an extra H atom in amorphous W4N, mean over cells, most stable site half filled in equilibrium with ideal H2 gas / RPBE on rescaled r2SCAN geometries (remark: not checked against measurements; a learned potential made the glass) / log10 of the gas pressure in bar (25 °C): 5.6 / log10 of the gas pressure in bar (100 °C): 5.8 / log10 of the gas pressure in bar (400 °C): 6.3
an extra O atom in amorphous Ir45Ta55, mean over cells, most stable site half filled in equilibrium with ideal triplet O2 gas / PBEsol on rescaled r2SCAN geometries (remark: not checked against measurements; the glass itself settled at a site, which makes this unsure; a most stable site has a host atom moved to another place, and a lower one may have been missed; a site's energy may be too low, if the glass itself settled; a learned potential made the glass) / log10 of the gas pressure in bar (25 °C): -111.6 / log10 of the gas pressure in bar (100 °C): -87.2 / log10 of the gas pressure in bar (400 °C): -44.2
one oxygen atom introduced into the amorphous ZrB2 structure, mean over cells, most stable site half filled in equilibrium with ideal triplet O2 gas / r2SCAN (remark: not checked against measurements; a most stable site has a host atom moved to another place, and a lower one may have been missed; a cell of the glass isn't fully settled; a learned potential made the glass) / log10 of the gas pressure in bar (25 °C): -132.0 / log10 of the gas pressure in bar (100 °C): -103.6 / log10 of the gas pressure in bar (400 °C): -53.2
one hydrogen atom introduced into the amorphous Ti42C17N41 structure, mean over cells, most stable site half filled in equilibrium with ideal H2 gas / r2SCAN (remark: not checked against measurements; a learned potential made the glass) / log10 of the gas pressure in bar (25 °C): -7.1 / log10 of the gas pressure in bar (100 °C): -4.3 / log10 of the gas pressure in bar (400 °C): 0.8
one fluorine atom introduced into the amorphous Ta50Si20N30 structure, mean over cells, most stable site half filled in equilibrium with ideal F2 gas / PBEsol on rescaled r2SCAN geometries (remark: not checked against measurements; a most stable site has a host atom moved to another place, and a lower one may have been missed; the glass itself settled at a site, which makes this unsure; a learned potential made the glass) / log10 of the gas pressure in bar (25 °C): -98.2 / log10 of the gas pressure in bar (100 °C): -76.7 / log10 of the gas pressure in bar (400 °C): -38.9
one chlorine atom introduced into the amorphous Ta50Si20N30 structure, mean over cells, most stable site half filled in equilibrium with ideal Cl2 gas / PBEsol on rescaled r2SCAN geometries (remark: not checked against measurements; a site's energy may be too low, if the glass itself settled; a most stable site has a host atom moved to another place, and a lower one may have been missed; the glass itself settled at a site, which makes this unsure; a learned potential made the glass) / log10 of the gas pressure in bar (25 °C): 2.3 / log10 of the gas pressure in bar (100 °C): 3.7 / log10 of the gas pressure in bar (400 °C): 6.1
one helium atom introduced into the amorphous Ti35Al15N50 structure, mean over cells, most stable site half filled in equilibrium with ideal He gas / RPBE on rescaled r2SCAN geometries (remark: not checked against measurements; the glass itself settled at a site, which makes this unsure; a most stable site has a host atom moved to another place, and a lower one may have been missed; a learned potential made the glass) / log10 of the gas pressure in bar (25 °C): 19.6 / log10 of the gas pressure in bar (100 °C): 16.8 / log10 of the gas pressure in bar (400 °C): 11.8
one chlorine atom introduced into the amorphous Ti42C17N41 structure, mean over cells, most stable site half filled in equilibrium with ideal Cl2 gas / PBEsol on rescaled r2SCAN geometries (remark: not checked against measurements; a site's energy may be too low, if the glass itself settled; a most stable site has a host atom moved to another place, and a lower one may have been missed; a learned potential made the glass) / log10 of the gas pressure in bar (25 °C): -47.7 / log10 of the gas pressure in bar (100 °C): -36.3 / log10 of the gas pressure in bar (400 °C): -16.3
an extra N atom in amorphous Ti37Al27C36, mean over cells, most stable site half filled in equilibrium with ideal N2 gas / RPBE on rescaled r2SCAN geometries (remark: not checked against measurements; the glass itself settled at a site, which makes this unsure; a cell of the glass isn't fully settled; a most stable site has a host atom moved to another place, and a lower one may have been missed; a learned potential made the glass) / log10 of the gas pressure in bar (25 °C): -48.6 / log10 of the gas pressure in bar (100 °C): -37.0 / log10 of the gas pressure in bar (400 °C): -16.6